Calculated properties

compound, symmetry, case, method, remark, result
Sc2Se3 (scandium(III) selenide), "R-3, No. 148", -, r²SCAN+rVV10, doubtful: it includes the strain energy of another functional's geometry, formation enthalpy -1.96 eV per atom
L12 Fe3Ga, "Pm-3m, No. 221", shear strain of +4.5% between the [001] and [110] directions, r²SCAN+rVV10, -, total magnetic moment per atom 1.81 μB per atom
ScWN3, "Pm, No. 6", -, HSE06, doubtful: it includes the strain energy of another functional's geometry, formation enthalpy -0.99 eV per atom
Sr2CoIrIn4, "Amm2, No. 38", -, vdW-DF2, doubtful: it relaxed to a cell whose proportions differ from the given one's by over 8%, formation enthalpy -0.30 eV per atom
ordered SrGa0.5Al3.5, "P-4m2, No. 115", -, SevenNet-0 (machine-learned potential), -, bulk modulus K 48 GPa
PNO2F6, "C2/m, No. 12", under 3 GPa, r²SCAN+D3(BJ), -, lowest ω_opt(Γ) (< 0 if imaginary) 59.90 cm^-1
FeIr2Rh, I-4m2, at 4 GPa, rev-vdW-DF2, -, atomic volume 13.4 Å3/atom
L12 NbRu3, "Pm-3m, No. 221", [001] axis strained uniaxially by -1%, LDA, -, atomic volume 14.0 Å3/atom
Sr2TiPbO6, Fm-3m, -, LDA, -, calculated band-gap energy 1.93 eV
PtB (platinum monoboride), "P6_3/mmc, No. 194", -, LDA, -, density of states within about 0.2 eV of the Fermi energy 0.511 states/eV per atom; Fermi velocity averaged over the Fermi surface 5.318 10⁵ m/s
AgHg2GaSe3S, Cm, -, MS0, doubtful: the gap is so narrow that the bands may be crossed or inverted, "calculated direct gap Eg,dir 0.039 eV"
SnW4S3Se7, "P3m1, No. 156", -, GFN1-xTB (tight binding), -, lowest ω_opt(Γ) (< 0 if imaginary) 15.15 cm^-1
ordered Sr0.5Ca0.5I2, "P2/m, No. 10", "biaxial ε∥ = -1%, (100) plane", SevenNet-0+D3(BJ) (machine-learned potential), without LO-TO splitting, highest-frequency Γ mode without LO–TO splitting 164 cm^-1
ordered Ga0.2Al0.8N, "Immm, No. 71", [010] axis strained uniaxially by +3%, HSE06, -, "calculated direct gap Eg,dir 5.059 eV"
MgTiN2, "Pnma, No. 62", -, HSE06, -, calculated band-gap energy 1.66 eV
CsRbLi2BrCl3, "Cm, No. 8", -, PET-OMat-S (machine-learned potential), -, Voigt–Reuss–Hill shear modulus 8.57 GPa; Young's modulus (Voigt–Reuss–Hill average) 21.77 GPa; largest normal-mode wavenumber at the simulation cell's Brillouin-zone center 348.7 cm^-1; formation energy referenced to the Amm2 phases of CsRbLi2Br4 and CsRbLi2Cl4 8.694 meV per atom; VRH Poisson's ratio 0.271; longitudinal sound velocity vl (polycrystalline) 3.100 km s⁻¹
Ba2ZnAsSb, P21/m, -, LDA, -, atomic volume 32.5 Å3/atom
HfZr3CN2, "Imm2, No. 44", -, MACE-MPA-0 (machine-learned potential), -, lowest ω_opt(Γ) (< 0 if imaginary) 133.1 cm^-1
SrCaAgBi, "F-43m, No. 216", -, HSE12s, -, calculated band-gap energy 0.21 eV
Hf5Pt3, P-4m2, on the lattice of Ti5Pt3, PBEsol, doubtful, density of states within about 0.2 eV of the Fermi energy 0.566 states/eV per atom
WMoNiAl, "F-43m, No. 216", at the lattice parameters of TaMoNiAl, PET-OMat-S (machine-learned potential), -, lowest ω_opt(Γ) (< 0 if imaginary) 131.6 cm^-1
La2Pt2Hg, "Immm, No. 71", -, PBEsol, -, ρ 12.42 g/cm³; mean nearest-neighbor separation 2.846 Å; lattice parameter a 4.720 Å; lattice parameter b 5.935 Å; c-axis length 8.288 Å; Hg-site bond length averaged over the 4 nearest neighbours 2.856 Å
AgPdAu6, "I4/mmm, No. 139", -, MS0, -, formation enthalpy -0.06 eV per atom
BaZn2Al2, "P4/mmm, No. 123", -, PBEsol, -, calculated band-gap energy 0.00 eV
HfNi6Sn, "P4/mmm, No. 123", -, r2SCAN, -, intrinsic resistivity at 300 K 18.4 μΩ-cm
Hf2Ti2CN3, "Pmmm, No. 47", -, HSE06, doubtful: it includes the strain energy of another functional's geometry, formation enthalpy -1.61 eV per atom
Ba2SeH2, "I4/mmm, No. 139", at the lattice parameters of Sr2SeH2, HSE06+BSE, -, RI at 589 nm (incl. excitons) 2.558
Bi2S2Se, "R-3m, No. 166", [1-100] axis strained uniaxially by -0.8%, HSE06+D3(BJ), -, lowest ω_opt(Γ) (< 0 if imaginary) 46.02 cm^-1
Zr5Hg, "P4/mmm, No. 123", -, MACE-MPA-0 (machine-learned potential), -, Voigt–Reuss–Hill shear modulus 27.26 GPa; Young's modulus (Voigt–Reuss–Hill average) 74.46 GPa; single-crystal elastic constant C11 139.8 GPa; single-crystal elastic constant C12 50.92 GPa; single-crystal elastic constant C13 86.00 GPa; single-crystal elastic constant C33 105.8 GPa
Li5CuO4, C2/m, "-1.5% biaxial strain in the (100) plane, other dimensions held", MACE-MPA-0 (machine-learned potential), -, strain energy 2.775 meV per atom; mean in-plane stress (negative in compression) -3.027 GPa
CsCl3, R-3m, -, r2SCAN, -, average ε∞ 3.153; directionally averaged long-wavelength refractive index 1.776; birefringence n∥ − n⊥ relative to the optic axis 0.617
PtN2, Pa-3, +2.4% biaxial strain in the (001) plane, PET-MAD-S 1.6 (machine-learned potential), -, atomic volume 9.8 Å3/atom